Computed values

Crystal	Symmetry	Case	Method	Remark	Result
monoclinic Ga2O3	-	Be-Hf pair (Be_Ga–Hf_Ga), most stable geometry for each charge state	DFT-HSE06	the supercell may bias an open shell's anisotropy; not checked against measurements	formation energy shift per percent of tensile biaxial (001) strain, q = +1, at EF = EV 5 meV/%; dE_f/dε (uniaxial stress ∥ [100], tensile ε > 0, q = +1, EF = E_VBM) 3 meV/%
α-Al2O3	-	Hf-N pair (Hf_Al–N_O), most stable geometry for each charge state	DD-r²SCAN	the supercell may bias an open shell's anisotropy; not checked against measurements	formation energy shift per percent of tensile biaxial (001) strain, q = +1, at EF = EV -281 meV/%; dE_f/dε for uniaxial stress ∥ [100] (ε > 0 in tension, q = +1, EF = E_VBM, min. over orientations) -121 meV/%; formation energy change per unit tensile strain under [100] uniaxial stress, highest value over orientations, q = +1, EF at the valence band maximum -88 meV/%
hafnium oxide (HfO2)	Pca21, #29	C-Y pair (C_O–Y_Hf), most stable geometry for each charge state	DD-r²SCAN	the supercell may bias an open shell's anisotropy; not checked against measurements	strain derivative of the formation energy in charge state 0 under tensile biaxial strain in the (001) plane -409 meV/%; formation energy change per unit tensile strain under [100] uniaxial stress, defect charge 0 -142 meV/%
α-quartz SiO2	P3221	C on Si's site next to Sn on Si's site, in its lowest form at each charge	DFT-HSE06	the supercell may bias an open shell's anisotropy; not checked against measurements	formation energy shift per percent of tensile biaxial (001) strain, q = +1, at EF = EV 27 meV/%; dE_f/dε for uniaxial stress ∥ [100] (ε > 0 in tension, q = +1, EF = E_VBM, min. over orientations) -26 meV/%; formation energy change per unit tensile strain under [100] uniaxial stress, highest value over orientations, q = +1, EF at the valence band maximum 86 meV/%
rutile SnO2	-	Ni incorporated on the Sn sublattice, most stable geometry for each charge state	DD-r²SCAN	the supercell may bias an open shell's anisotropy; not checked against measurements	formation energy shift per percent of tensile biaxial (001) strain, q = -2, at EF = EV -43 meV/%; dE_f/dε (uniaxial stress ∥ [100], tensile ε > 0, q = -2, EF = E_VBM) -9 meV/%
baddeleyite (ZrO2)	-	N-N pair (N_O–N_O), most stable geometry for each charge state	DFT-r2SCAN	the supercell may bias an open shell's anisotropy; not checked against measurements	formation energy shift per percent of tensile biaxial (001) strain, q = +3, at EF = EV -7 meV/%; dE_f/dε (uniaxial stress ∥ [100], tensile ε > 0, q = +3, EF = E_VBM) 38 meV/%
C-type Y2O3	-	vanadium incorporated on the Y sublattice, most stable geometry for each charge state	DFT-r2SCAN	the supercell may bias an open shell's anisotropy; not checked against measurements	formation energy shift per percent of tensile biaxial (001) strain, q = -1, at EF = EV 50 meV/%; dE_f/dε for uniaxial stress ∥ [110] (ε > 0 in tension, q = -1, EF = E_VBM, min. over orientations) 8 meV/%; formation energy change per unit tensile strain under [110] uniaxial stress, highest value over orientations, q = -1, EF at the valence band maximum 32 meV/%